Calculations on H3PO4-assisted hydrolysis of the Si–O bond in SiF3-OAl(OH)2(H2O) (aluminum silicate cluster model) in aqueous solution (with 3 extra explicit water molecules and 1 M etchant, via an associative route) with PBE0-D3(BJ)/SMD//B3LYP-D4 (remark: this method missed its lab check; includes the metal's uptake of water; the metal may hold too few waters; forms with a further bridge, which can be much lower, were left out) yield a Gibbs free energy of the fourth transition state (Si-O bond cleavage) relative to the separated reactants at 25 °C of 22.6 kJ/mol and a relative free energy of the product complex (PC) at 25 °C, with the sum of the isolated reactants set to zero of -33.8 kJ/mol.
With ωB97M-V/SMD//B3LYP-D4, we obtain for the aqueous cleavage of the Si-N bond of Si(NH2)2(OH)-NHSiH3 (a cluster model of silicon nitride) by acid hydrolysis with H3O⁺ (2 further explicit waters, etchant at 1 mol/L, associative path) (remark: this method missed its lab check) a G(TS4) − G(separated reactants) at 25 °C (TS4 involving 2 H transfers) of -16.1 kJ/mol, a Gibbs free energy of the fourth intermediate (adduct) relative to the separated reactants at 25 °C of -86.7 kJ/mol, a Gibbs energy change from the separated reactants to the fifth transition state (Si–N bond rupture) at 25 °C of -70.3 kJ/mol and a relative free energy of the product complex (PC) at 25 °C, with the sum of the isolated reactants set to zero of -122.3 kJ/mol.
With PBE0-D3(BJ)/SMD//B3LYP-D4, we obtain for Si–O bond cleavage in SiF3-OSiH3 (a cluster model of SiO2) by H3PO4 in aqueous solution (with 4 extra explicit water molecules and 1 M etchant, via an associative route) (remark: this method missed its lab check) a fourth transition-state free energy with respect to infinitely separated reactants (hydrogen transfer, 25 °C) of 33.4 kJ/mol, a Gibbs free energy of the fourth intermediate (adduct) relative to the separated reactants at 25 °C of 23.9 kJ/mol, a Gibbs energy change from the separated reactants to the fifth transition state (Si–O bond rupture) at 25 °C of 46.9 kJ/mol and a relative free energy of the product complex (PC) at 25 °C, with the sum of the isolated reactants set to zero of 27.5 kJ/mol.
With ωB97M-V/C-PCM//B3LYP-D4, we obtain for aqueous-phase scission of the silicon–nitrogen bond in SiF3-NHCH3 (a molecular model for SiCN) by the OH⁻ ion (with 3 extra explicit water molecules and 1 M etchant, via an associative route) (remark: this method missed its lab check) a Gibbs free energy of the fourth transition state (Si-N bond cleavage) relative to the separated reactants at 25 °C of -60.4 kJ/mol and a relative free energy of the product complex (PC) at 25 °C, with the sum of the isolated reactants set to zero of -113.8 kJ/mol.